| crystal | space group | system | method | result | expt. |
|---|---|---|---|---|---|
| hcp Sc | P63/mmc | - | WC | lowest Γ-point phonon frequency excluding acoustic modes (imaginary reported as negative) 133.6 cm-1 | - |
| half-Heusler YPtBi | - | - | PBE | lowest Γ-point phonon frequency excluding acoustic modes (imaginary reported as negative) 108.4 cm-1 | - |
| trigonal Zn3S2Te | P3m1 | - | PBE | lowest Γ-point phonon frequency excluding acoustic modes (imaginary reported as negative) 45.53 cm-1 | - |
| trigonal Zn3In2S6 | P3m1 | +2.4% biaxial strain in the (0001) plane | PBE+D3(BJ) | lowest Γ-point phonon frequency excluding acoustic modes (imaginary reported as negative) 33.21 cm-1 | - |
| monoclinic InTe | C2/m | - | PBE+D3(BJ) | lowest Γ-point phonon frequency excluding acoustic modes (imaginary reported as negative) 44.46 cm-1 | - |
| rhombohedral ordered Cd0.25Hg0.25Zn0.5Te | R3m | - | PET-OMAD-S (machine-learned potential) | lowest Γ-point phonon frequency excluding acoustic modes (imaginary reported as negative) 21.23 cm-1 | - |
| tetragonal ordered Ta0.5Nb0.5C | P4/mmm | +1.5% uniaxial strain along [110] | r²SCAN | lowest Γ-point phonon frequency excluding acoustic modes (imaginary reported as negative) 170.3 cm-1 | - |
| rhombohedral LaBiAl2O6 | R32 | - | SevenNet-0+D3(BJ) (machine-learned potential) | lowest Γ-point phonon frequency excluding acoustic modes (imaginary reported as negative) -95.20 cm-1 | - |
| tetragonal Sr2ZrNbO6 | P4/mmm | - | SevenNet-l3i5 (machine-learned potential) | lowest Γ-point phonon frequency excluding acoustic modes (imaginary reported as negative) -36.17 cm-1 | - |
| GaS | - | sheet, on the lattice of GaSe | PBE | lowest Γ-point phonon frequency excluding acoustic modes (imaginary reported as negative) 69.26 cm-1 | - |
| Sn4Ge7Si | P3m1 | - | GFN1-xTB (tight binding) | lowest Γ-point phonon frequency excluding acoustic modes (imaginary reported as negative) 17.62 cm-1 | - |
| monoclinic ordered Hf0.5Zr0.5Br4 | P2 | - | PET-MAD-S 1.6+D3(BJ) (machine-learned potential) | lowest Γ-point phonon frequency excluding acoustic modes (imaginary reported as negative) 34.52 cm-1 | - |
| tetragonal Li2TaPO6 | P4/m | - | PET-OMAD-S (machine-learned potential) | lowest Γ-point phonon frequency excluding acoustic modes (imaginary reported as negative) -512.7 cm-1 | - |
| hexagonal AlGa5N6 | P-6m2 | - | PBE+D3(BJ) | lowest Γ-point phonon frequency excluding acoustic modes (imaginary reported as negative) -31.04 cm-1 | - |
| orthorhombic Zr2PdPtGeSi | Pmm2 | - | PET-OMat-S (machine-learned potential) | lowest Γ-point phonon frequency excluding acoustic modes (imaginary reported as negative) 103.6 cm-1 | - |
| GeSi3 | P-4m2 | +3% biaxial strain in the (100) plane, other dimensions held | PBEsol | lowest Γ-point phonon frequency excluding acoustic modes (imaginary reported as negative) 125.3 cm-1 | - |
| cubic ordered CdSe0.75S0.25 | P-43m | - | Stillinger-Weber (force field) | lowest Γ-point phonon frequency excluding acoustic modes (imaginary reported as negative) 105.8 cm-1 | - |
| B2 MgAu | - | -3% biaxial strain in the (111) plane | PBE | lowest Γ-point phonon frequency excluding acoustic modes (imaginary reported as negative) 175.1 cm-1 | - |
| WS2 | - | 2D sheet, -2% biaxial strain in its plane | PET-MAD-S 1.6 (machine-learned potential) | lowest Γ-point phonon frequency excluding acoustic modes (imaginary reported as negative) 264.9 cm-1 | - |
| KScSTe | R3m | - | PET-OMat-S (machine-learned potential) | lowest Γ-point phonon frequency excluding acoustic modes (imaginary reported as negative) 93.68 cm-1 | - |
| tetragonal Hf2SiMoN4 | P4mm | - | PET-OMat-S (machine-learned potential) | lowest Γ-point phonon frequency excluding acoustic modes (imaginary reported as negative) -373.5 cm-1 | - |
| tetragonal ordered Hf0.5Zr0.5O2 | P-4m2 | -1.6% uniaxial strain along [110] | PBEsol | lowest Γ-point phonon frequency excluding acoustic modes (imaginary reported as negative) 103.6 cm-1; orientationally averaged electronic relative permittivity εr,∞ 5.362; mean long-wavelength refractive index 2.316 | - |
| rhombohedral BaTiO3 | - | +2% uniaxial strain along [0001] | PBE | lowest Γ-point phonon frequency excluding acoustic modes (imaginary reported as negative) 146.3 cm-1; orientationally averaged electronic relative permittivity εr,∞ 5.340; mean long-wavelength refractive index 2.311; Δn (ne − no) -0.158 | unstrained BaTiO3 (P4mm): electronic permittivity 5.8 (square of refractive index), refractive index 2.365 (at 546 nm), size of the birefringence 0.097 (single crystal, at 450 nm) |
| FeB-type HfSi | - | - | PET-OMAD-S (machine-learned potential) | lowest Γ-point phonon frequency excluding acoustic modes (imaginary reported as negative) 109.2 cm-1 | - |
| orthorhombic ordered Si0.5Ge0.5 | Pmma | +2.4% biaxial strain in the (100) plane, other dimensions held | GFN1-xTB (tight binding) | lowest Γ-point phonon frequency excluding acoustic modes (imaginary reported as negative) 90.44 cm-1 | - |
| trigonal ordered MoS1.5Se0.5 | P3m1 | -1.5% uniaxial strain along [1-100] | MACE-MPA-0+D3(BJ) (machine-learned potential) | lowest Γ-point phonon frequency excluding acoustic modes (imaginary reported as negative) 20.94 cm-1 | - |
| tetragonal CoRu | P4/nmm | - | PBEsol | lowest Γ-point phonon frequency excluding acoustic modes (imaginary reported as negative) 155.4 cm-1 | - |
| C | - | 2D sheet, +1% uniaxial strain in its plane, at right angles to a shortest lattice vector, other dimensions held | PW91 | lowest Γ-point phonon frequency excluding acoustic modes (imaginary reported as negative) 815.2 cm-1 | - |
| Ti2SiGe | P-6m2 | -2.4% biaxial strain in the (0001) plane, other dimensions held | r²SCAN | lowest Γ-point phonon frequency excluding acoustic modes (imaginary reported as negative) 196.6 cm-1 | - |
| Hg2MgSTe2 | Imm2 | -1% uniaxial strain along [100] | MACE-MPA-0 (machine-learned potential) | lowest Γ-point phonon frequency excluding acoustic modes (imaginary reported as negative) 16.77 cm-1 | - |
| β-tin Ge | I4_1/amd | - | PET-OMAD-S (machine-learned potential) | lowest Γ-point phonon frequency excluding acoustic modes (imaginary reported as negative) 75.85 cm-1 | - |
| tetragonal NaGaS2 | I4/mcm | - | PET-OMat-S (machine-learned potential) | lowest Γ-point phonon frequency excluding acoustic modes (imaginary reported as negative) 59.84 cm-1 | - |